Simulation summary

With MACE-MPA-0 (machine-learned potential), we obtain for Ga2 V1 Zr6 (P-62m) (remark: without LO-TO splitting) a highest zone-center phonon frequency of 192 cm⁻¹. With DFT (r2SCAN), we obtain for CaHgBr2 (R-3m) (remark: without LO-TO splitting) a highest zone-center phonon frequency of 234 cm⁻¹. With PET-MAD-S 1.6 (machine-learned potential), we obtain for SrRhAuGa2 (P4/nmm) (remark: without LO-TO splitting) a highest zone-center phonon frequency of 235 cm⁻¹. With SevenNet-l3i5 (machine-learned potential), we obtain for Cl6 Cs1 V1 (F-43m) (remark: without LO-TO splitting) a highest zone-center phonon frequency of 342 cm⁻¹. Calculations on Cd1 S1 Te2 Zn2 (P3m1) with SevenNet-0 (machine-learned potential) (remark: without LO-TO splitting) yield a highest zone-center phonon frequency of 252 cm⁻¹. With DFT-PBEsol, we obtain for In1 Ir8 (I4/mmm) (remark: without LO-TO splitting) a highest zone-center phonon frequency of 206 cm⁻¹. With DFT-PBEsol, we obtain for Al1 Co6 Ga5 (Cmmm) (remark: without LO-TO splitting) a highest zone-center phonon frequency of 340 cm⁻¹. With DFT-PBEsol, we obtain for Mo1 Pt1 Ti3 (Cmcm) (remark: without LO-TO splitting) a highest zone-center phonon frequency of 318 cm⁻¹. Calculations on As1 Ir1 Zr1 (P-6m2) with DFT-PBEsol (remark: without LO-TO splitting) yield a highest zone-center phonon frequency of 237 cm⁻¹. With SevenNet-0 (machine-learned potential), we obtain for Bi1 Ge2 Hf1 O8 (I-4m2) (remark: without LO-TO splitting) a highest zone-center phonon frequency of 781 cm⁻¹. Calculations on RhCoCu2Al6 (P3m1) with PET-OMat-S (machine-learned potential) (remark: without LO-TO splitting) yield a highest zone-center phonon frequency of 360 cm⁻¹. Calculations on Hf2 O8 Ti1 W1 (Immm) with DFT-PBEsol (remark: without LO-TO splitting) yield a highest zone-center phonon frequency of 771 cm⁻¹. Calculations on Ru1 Se1 Sn1 (P2$_1$/c) with PET-OMAD-S (machine-learned potential) (remark: without LO-TO splitting) yield a highest zone-center phonon frequency of 286 cm⁻¹. Calculations on Sc8 Ta1 (I4/mmm) with DFT-PBEsol (remark: without LO-TO splitting) yield a highest zone-center phonon frequency of 221 cm⁻¹. Calculations on C5 Nb2 Ti3 (C2/m) with DFT-PBEsol (remark: without LO-TO splitting) yield a highest zone-center phonon frequency of 704 cm⁻¹. With SevenNet-0 (machine-learned potential), we obtain for Ge1 In2 Te6 (C2/c) (remark: without LO-TO splitting) a highest zone-center phonon frequency of 194 cm⁻¹. With rVV10, we obtain for Bi1 F1 Se2 Sr1 (P4/nmm) (remark: without LO-TO splitting) a highest zone-center phonon frequency of 299 cm⁻¹. With DFT-PBEsol, we obtain for Mg2 Rh1 Si1 (P6$_3$/mmc) (remark: without LO-TO splitting) a highest zone-center phonon frequency of 365 cm⁻¹. Calculations on Ge1 Pt5 (C2/m) with DFT-PBEsol (remark: without LO-TO splitting) yield a highest zone-center phonon frequency of 237 cm⁻¹. Calculations on Lu2 S2 Te1 (Immm) with rev-vdW-DF2 (remark: without LO-TO splitting) yield a highest zone-center phonon frequency of 320 cm⁻¹. With DFT-PBEsol, we obtain for ordered In$_{0.8}$Ga$_{0.2}$P$_{0.6}$As$_{0.4}$ (Imm2) (remark: without LO-TO splitting) a highest zone-center phonon frequency of 343 cm⁻¹. Calculations on Ge1 S1 Y1 (P4/nmm) with PET-OMAD-S (machine-learned potential) (remark: without LO-TO splitting) yield a highest zone-center phonon frequency of 277 cm⁻¹. Calculations on Li2PdBr6 (P-31m) with rVV10 (remark: without LO-TO splitting) yield a highest zone-center phonon frequency of 270 cm⁻¹. Calculations on Ge1 Nb1 Sc1 (P4/nmm) with PET-OMAD-S (machine-learned potential) (remark: without LO-TO splitting) yield a highest zone-center phonon frequency of 255 cm⁻¹.